Calculated properties

CsK3Cd2H8 in P-3m1
functional: r2SCAN
minimum cadmium–hydrogen bond distance d_min: 1.79 Å
minimum potassium–hydrogen bond distance d_min: 2.46 Å
minimum cesium–hydrogen bond distance d_min: 2.97 Å